Calculated properties

* monoclinic GdYO2F2 [C2/m, monoclinic]: PBEsol crystallographic density D_x 6.612 g/cc, mean NN distance 2.309 angstrom, a-axis lattice constant 12.86 angstrom, cell length b 3.805 angstrom, lattice constant c 6.590 angstrom, β (conventional cell) 99.82 deg
* tetragonal Al4NP2Bi [P-4m2, tetragonal]: r2SCAN crystallographic density D_x 4.179 g/cc, mean NN distance 2.279 angstrom, a-axis lattice constant 3.840 angstrom, lattice constant c 10.59 angstrom, Bi-site bond length averaged over the 4 nearest neighbours 2.632 angstrom
* orthorhombic Y2AuGe [Amm2, orthorhombic]: r2SCAN crystallographic density D_x 7.820 g/cc, mean NN distance 2.914 angstrom, a-axis lattice constant 4.272 angstrom, cell length b 4.091 angstrom, lattice constant c 10.87 angstrom, Au-site bond length averaged over the 9 nearest neighbours 3.005 angstrom
* orthorhombic Mg2GeO4 [Imma, orthorhombic]: r2SCAN crystallographic density D_x 4.266 g/cc, mean NN distance 1.923 angstrom, a-axis lattice constant 5.873 angstrom, cell length b 5.885 angstrom, lattice constant c 8.344 angstrom, minimum pair distance r_min around Mg sites 1.938 angstrom; vs experiment: Mg2GeO4 (olivine, Pnma): density 4.018 g/cm³ (298 K)
* Hf2ZnAl3 [R-3m]: r2SCAN crystallographic density D_x 8.304 g/cc, mean NN distance 2.743 angstrom, a-axis lattice constant 5.259 angstrom, lattice constant c 12.61 angstrom, Hf-site bond length averaged over the 16 nearest neighbours 3.095 angstrom
* tetragonal YMo5 [P4/mmm, tetragonal]: r2SCAN crystallographic density D_x 9.043 g/cc, mean NN distance 2.761 angstrom, a-axis lattice constant 3.191 angstrom, lattice constant c 10.26 angstrom, Y-site bond length averaged over the 14 nearest neighbours 3.173 angstrom
* CsNaGe2H6 [Pm]: r2SCAN crystallographic density D_x 2.550 g/cc, mean NN distance 1.813 angstrom, a-axis lattice constant 5.443 angstrom, cell length b 5.760 angstrom, lattice constant c 6.572 angstrom, β (conventional cell) 103.9 deg
* tetragonal Y2CdCu3 [P4mm, tetragonal]: r2SCAN crystallographic density D_x 6.993 g/cc, mean NN distance 2.757 angstrom, a-axis lattice constant 3.472 angstrom, lattice constant c 9.475 angstrom, Cd-site bond length averaged over the 14 nearest neighbours 3.181 angstrom
* monoclinic VCr2 [C2/m, monoclinic]: r2SCAN crystallographic density D_x 7.231 g/cc, mean NN distance 2.465 angstrom, a-axis lattice constant 8.637 angstrom, cell length b 4.058 angstrom, lattice constant c 4.946 angstrom, β (conventional cell) 124.8 deg
* FeSi-type CoSi, -1.2% axial strain in the [110] direction: r2SCAN crystallographic density D_x 6.903 g/cc, mean NN distance 2.289 angstrom, shortest center-to-vertex distance in the Si coordination polyhedron 2.280 angstrom, d_max from Si to its first coordination shell 2.719 angstrom, mean strain normal to the load axis 0.331 %; vs experiment: unstrained CoSi (cubic, P213): density 6.6 g/cm³
* monoclinic RbTaSI4 [C2, monoclinic]: r²SCAN+D3(BJ) crystallographic density D_x 5.118 g/cc, mean NN distance 2.743 angstrom, a-axis lattice constant 13.95 angstrom, cell length b 4.875 angstrom, lattice constant c 8.071 angstrom, β (conventional cell) 107.5 deg
* cubic BaSrCaFeSe6 [F-43m, cubic]: r2SCAN crystallographic density D_x 4.805 g/cc, mean NN distance 2.694 angstrom, a-axis lattice constant 10.32 angstrom, average distance from the Se site to its first coordination shell 2.413 angstrom
* tetragonal CuIn4AlS8 [P-42m, tetragonal]: HSE06 crystallographic density D_x 3.909 g/cc, mean NN distance 2.338 angstrom, a-axis lattice constant 5.626 angstrom, lattice constant c 10.82 angstrom, S-site bond length averaged over the 3 nearest neighbours 2.422 angstrom
* triclinic HfNbSn2S4Se4 [P-1, triclinic]: r²SCAN+D3(BJ) crystallographic density D_x 5.493 g/cc, mean NN distance 2.557 angstrom, a-axis lattice constant 7.062 angstrom, cell length b 7.126 angstrom, lattice constant c 7.332 angstrom, average distance from Hf to its 6 nearest neighbors 2.623 angstrom
* trigonal HfNb2V3N6 [P312, trigonal]: PBEsol crystallographic density D_x 8.498 g/cc, mean NN distance 2.116 angstrom, a-axis lattice constant 4.955 angstrom, lattice constant c 5.525 angstrom, V-site bond length averaged over the 6 nearest neighbours 2.118 angstrom
* BaMgTe2 [P4/mmm]: r2SCAN crystallographic density D_x 4.709 g/cc, mean NN distance 3.324 angstrom, average distance from Ba to its 6 nearest neighbors 3.325 angstrom, average distance from Mg to its 6 nearest neighbors 3.325 angstrom
* ScAuTe2 [R3m]: PBEsol crystallographic density D_x 7.332 g/cc, mean NN distance 2.745 angstrom, a-axis lattice constant 4.283 angstrom, lattice constant c 21.26 angstrom, Au-site bond length averaged over the 5 nearest neighbours 2.772 angstrom
* tetragonal TiGeO4 [I-4m2, tetragonal]: r2SCAN crystallographic density D_x 4.652 g/cc, mean NN distance 1.894 angstrom, a-axis lattice constant 3.702 angstrom, lattice constant c 9.611 angstrom, Ge-site bond length averaged over the 6 nearest neighbours 1.890 angstrom
* tetragonal Ca3GaN3 [P4/mmm, tetragonal]: r2SCAN crystallographic density D_x 3.395 g/cc, mean NN distance 2.096 angstrom, a-axis lattice constant 3.558 angstrom, lattice constant c 8.961 angstrom, Ga-site bond length averaged over the 2 nearest neighbours 1.768 angstrom
* Al4GaNPAs3 [Cm]: r2SCAN crystallographic density D_x 3.811 g/cc, mean NN distance 2.218 angstrom, a-axis lattice constant 12.61 angstrom, cell length b 3.843 angstrom, lattice constant c 9.322 angstrom, β (conventional cell) 120.4 deg
* monoclinic ordered In0.4Ga0.4Al0.2As0.4P0.6 [Cm, monoclinic]: r2SCAN crystallographic density D_x 4.547 g/cc, mean NN distance 2.422 angstrom, a-axis lattice constant 20.95 angstrom, cell length b 4.042 angstrom, lattice constant c 5.726 angstrom, β (conventional cell) 105.7 deg
* tetragonal CaPbO2S [P4mm, tetragonal]: r2SCAN crystallographic density D_x 5.514 g/cc, mean NN distance 2.270 angstrom, a-axis lattice constant 3.964 angstrom, lattice constant c 5.968 angstrom, Pb-site bond length averaged over the 4 nearest neighbours 2.178 angstrom
* tetragonal Zr2N2O [I4/mmm, tetragonal]: r2SCAN crystallographic density D_x 4.219 g/cc, mean NN distance 2.043 angstrom, a-axis lattice constant 4.014 angstrom, Zr-site bond length averaged over the 5 nearest neighbours 2.122 angstrom
* BaCaF2Br2 [P4mm]: r2SCAN crystallographic density D_x 4.622 g/cc, mean NN distance 2.733 angstrom, a-axis lattice constant 4.237 angstrom, lattice constant c 7.509 angstrom, Ca-site bond length averaged over the 4 nearest neighbours 2.423 angstrom
* tetragonal Cu2PtIn [I4/mmm, tetragonal]: r2SCAN crystallographic density D_x 12.37 g/cc, mean NN distance 2.732 angstrom, a-axis lattice constant 3.932 angstrom, lattice constant c 7.586 angstrom, Cu-site bond length averaged over the 12 nearest neighbours 2.748 angstrom
* orthorhombic Zn3Al [Imm2, orthorhombic]: PBEsol crystallographic density D_x 6.203 g/cc, mean NN distance 2.654 angstrom, a-axis lattice constant 2.669 angstrom, cell length b 9.752 angstrom, lattice constant c 4.590 angstrom, Zn-site bond length averaged over the 12 nearest neighbours 2.770 angstrom
* tetragonal ordered Mg0.25Cd0.25Hg0.5Te [I-42m, tetragonal]: r2SCAN crystallographic density D_x 6.219 g/cc, mean NN distance 2.816 angstrom, a-axis lattice constant 6.553 angstrom, lattice constant c 13.04 angstrom, Te-site bond length averaged over the 4 nearest neighbours 2.833 angstrom
* orthorhombic Sr2IrPtCN [F222, orthorhombic]: r2SCAN crystallographic density D_x 8.463 g/cc, mean NN distance 2.158 angstrom, a-axis lattice constant 7.628 angstrom, cell length b 7.633 angstrom, lattice constant c 15.87 angstrom, average distance from N to its 2 nearest neighbors 1.948 angstrom
* TiCo2P2 [P-3m1]: r2SCAN crystallographic density D_x 5.901 g/cc, mean NN distance 2.230 angstrom, a-axis lattice constant 3.592 angstrom, lattice constant c 5.733 angstrom, Ti-site bond length averaged over the 6 nearest neighbours 2.550 angstrom
* orthorhombic ordered Cd0.5Zn0.5S0.25Se0.75 [Amm2, orthorhombic]: HSE06 crystallographic density D_x 5.170 g/cc, mean NN distance 2.475 angstrom, a-axis lattice constant 4.132 angstrom, cell length b 8.222 angstrom, lattice constant c 11.81 angstrom, average distance from Se to its 4 nearest neighbors 2.558 angstrom
* tetragonal ordered Mg0.2Zn0.8Te [I-4m2, tetragonal]: r2SCAN crystallographic density D_x 5.185 g/cc, mean NN distance 2.667 angstrom, a-axis lattice constant 4.369 angstrom, lattice constant c 31.00 angstrom, Te-site bond length averaged over the 4 nearest neighbours 2.679 angstrom
* tetragonal Hf4AgCu [P4/mmm, tetragonal]: r2SCAN crystallographic density D_x 12.57 g/cc, mean NN distance 2.919 angstrom, a-axis lattice constant 3.180 angstrom, lattice constant c 11.57 angstrom, Ag-site bond length averaged over the 8 nearest neighbours 3.002 angstrom